Computed values

Compound & System & Method & Remark & Result \\
\hline
amorphous multicomponent oxide with In, Ga and Zn cations in a mole ratio of 3:1:1 & O atom (bonded to 3 In at 2.06 to 2.13 Å), defect-free, melt-quenched sample 5 & DFT-r2SCAN & such values missed their lab check; a learned potential made the glass & NQCC C_Q for ¹⁷O 2.65 MHz; quadrupolar asymmetry 0.53 \\
amorphous multicomponent oxide with In, Ga and Zn cations in a mole ratio of 1:2:1 & O atom (bonded to 1 In, 1 Ga and 1 Zn; 3.61 Å from the defect) at interstitial H (charge -1; as a hydroxyl; nearest metals Ga at 2.2 Å, Zn at 2.4 Å, Zn at 2.5 Å, Ga at 2.5 Å and Zn at 2.6 Å) & LAK on r2SCAN geometries & such values missed their lab check; a learned potential made the glass; metals trap two of the electrons, and in HSE06 such forms are almost never as stable as charge +1; includes a lasting rearrangement of the glass & NQCC C_Q for ¹⁷O 5.16 MHz \\
non-crystalline In-Ga oxide of metal composition In:Ga = 1:1 & O atom (neighbours Ga at 1.96 Å (which has 5 O), In at 2.03 Å (4 O), In at 2.16 Å (5 O); 2.79 Å from the defect) at an O vacancy holding one H (charge +1; as H on metal; the missing O was bonded to 1 In and 2 Ga; nearest metals Ga at 1.9 Å, Ga at 1.9 Å, In at 2.4 Å, In at 3.4 Å and Ga at 3.5 Å) & LAK on r2SCAN geometries & such values missed their lab check; a learned potential made the glass & NQCC C_Q for ¹⁷O 5.79 MHz; quadrupolar asymmetry 0.43 \\
amorphous multicomponent oxide with In, Ga and Zn cations in a mole ratio of 2:3:1 & O atom (bonded to 2 In, 1 Ga and 1 Zn; 2.47 Å from the defect) at an O vacancy holding two H (charge +2; as one H on metal and a hydroxyl; the missing O was bonded to 1 In and 2 Ga; nearest metals Ga at 1.9 Å, In at 2.1 Å, Ga at 2.5 Å, In at 3.1 Å and Ga at 3.5 Å) & LAK on r2SCAN geometries & such values missed their lab check; a learned potential made the glass; the sign means little, as η is near 1 & NQCC C_Q for ¹⁷O -2.11 MHz \\
non-crystalline In-Ga oxide of metal composition In:Ga = 1:2 & O atom (neighbours Ga at 1.83 Å (which has 4 O), Ga at 1.90 Å (3 O), In at 2.11 Å (5 O); 2.42 Å from the defect) at an O vacancy holding one H (charge +1; as H on metal; the missing O was bonded to 1 In and 2 Ga; nearest metals Ga at 1.7 Å, In at 2.2 Å, Ga at 2.4 Å, In at 3.2 Å and Ga at 3.6 Å) & HSE06 on r2SCAN geometries & such values missed their lab check; a learned potential made the glass & NQCC C_Q for ¹⁷O 4.84 MHz; quadrupolar asymmetry 0.22 \\
non-crystalline Ga2O3 & O atom (bonded to 3 Ga at 1.82 to 1.89 Å), defect-free, melt-quenched sample 8 & HSE06 on r2SCAN geometries & such values missed their lab check; a learned potential made the glass & NQCC C_Q for ¹⁷O 5.01 MHz \\
non-crystalline In-Ga oxide of metal composition In:Ga = 1:5 & O atom (bonded to 3 Ga; 2.91 Å from the defect) at an O vacancy (charge +2; the missing O was bonded to 1 In and 2 Ga; nearest metals Ga at 2.4 Å, Ga at 2.6 Å, In at 2.6 Å, In at 3.0 Å and Ga at 3.1 Å) & HSE06 on r2SCAN geometries & such values missed their lab check; a learned potential made the glass; includes a lasting rearrangement of the glass & NQCC C_Q for ¹⁷O 6.39 MHz \\
amorphous multicomponent oxide with In, Ga and Zn cations in a mole ratio of 3:2:1 & O atom (neighbours Ga at 1.78 Å (which has 4 O), In at 2.12 Å (5 O), In at 2.12 Å (6 O); 2.34 Å from the defect) at interstitial H (charge -1; as H on metal; nearest metals Ga at 1.6 Å, In at 2.3 Å, Zn at 2.7 Å, In at 2.8 Å and In at 3.3 Å) & LAK on r2SCAN geometries & such values missed their lab check; a learned potential made the glass; usually not the lowest form at this charge & NQCC C_Q for ¹⁷O 5.06 MHz; quadrupolar asymmetry 0.45 \\
non-crystalline Ga-Zn oxide of metal composition Ga:Zn = 1:1 & O atom (bonded to 4 Zn at 1.94 to 1.99 Å), defect-free, melt-quenched sample 7 & HSE06 on r2SCAN geometries & such values missed their lab check; a learned potential made the glass & NQCC C_Q for ¹⁷O 0.63 MHz \\
amorphous InGaZnO4 & O atom (bonded to 2 In and 2 Zn; 3.99 Å from the defect) at an O vacancy with one H 2.6 Å away (charge -1; as H on metal; the missing O was bonded to 1 In, 1 Ga and 1 Zn; the metals nearest to the vacant site are In at 1.5 Å, Ga at 1.6 Å, Ga at 2.6 Å, Ga at 3.5 Å and Ga at 3.6 Å) & HSE06 on r2SCAN geometries & such values missed their lab check; a learned potential made the glass; the structure isn't a minimum in HSE06; metals trap two of the electrons, and in HSE06 such forms are almost never as stable as charge +1 & NQCC C_Q for ¹⁷O 2.21 MHz \\
amorphous multicomponent oxide with In, Ga and Zn cations in a mole ratio of 1:3:6 & O atom (bonded to 1 Ga and 2 Zn at 1.80 to 1.95 Å), defect-free, melt-quenched sample 6 & HSE06 on r2SCAN geometries & such values missed their lab check; a learned potential made the glass & NQCC C_Q for ¹⁷O -3.10 MHz \\
non-crystalline In-Zn oxide of metal composition In:Zn = 1:3 & O atom (bonded to 1 In and 3 Zn at 2.01 to 2.13 Å), defect-free, melt-quenched sample 5 & DFT-r2SCAN & such values missed their lab check; a learned potential made the glass; the sign means little, as η is near 1 & NQCC C_Q for ¹⁷O 1.30 MHz; quadrupolar asymmetry 0.95 \\
amorphous multicomponent oxide with In, Ga and Zn cations in a mole ratio of 1:1:2 & O atom (bonded to 2 In and 1 Ga at 1.81 to 2.13 Å), defect-free, melt-quenched sample 7 & HSE06 on r2SCAN geometries & such values missed their lab check; a learned potential made the glass & NQCC C_Q for ¹⁷O 4.60 MHz \\
amorphous multicomponent oxide with In, Ga and Zn cations in a mole ratio of 1:1:4 & O atom (of a hydroxyl; neighbours Zn at 2.03 Å (which has 4 O), Zn at 2.04 Å (4 O), Zn at 2.14 Å (4 O); H at 0.985 Å; 0.98 Å from the defect) at interstitial H (charge -1; as a hydroxyl; nearest metals Zn at 2.5 Å, Zn at 2.5 Å, Zn at 2.5 Å, Zn at 2.8 Å and Ga at 3.2 Å) & DFT-r2SCAN & such values missed their lab check; a learned potential made the glass; it may ionize in a larger cell; metals trap two of the electrons, and in HSE06 such forms are almost never as stable as charge +1 & NQCC C_Q for ¹⁷O -4.94 MHz; quadrupolar asymmetry 0.25 \\
non-crystalline Ga-Zn oxide of metal composition Ga:Zn = 1:5 & O atom (bonded to 1 Ga and 3 Zn; 3.15 Å from the defect) at interstitial H (charge +1; as a hydroxyl; nearest metals Zn at 2.4 Å, Zn at 2.5 Å, Zn at 2.5 Å, Zn at 2.6 Å and Zn at 2.8 Å) & DFT-r2SCAN & such values missed their lab check; a learned potential made the glass; includes a lasting rearrangement of the glass & NQCC C_Q for ¹⁷O 3.73 MHz; quadrupolar asymmetry 0.65 \\
non-crystalline In-Ga oxide of metal composition In:Ga = 2:1 & O atom (bonded to 3 In and 1 Ga; 2.57 Å from the defect) at an O vacancy (charge 0; the missing O was bonded to 2 In and 1 Ga; nearest metals Ga at 1.5 Å, In at 1.9 Å, In at 2.4 Å, In at 3.2 Å and Ga at 3.3 Å) & DFT-r2SCAN & such values missed their lab check; a learned potential made the glass; the sign means little, as η is near 1 & NQCC C_Q for ¹⁷O 1.85 MHz; quadrupolar asymmetry 1 \\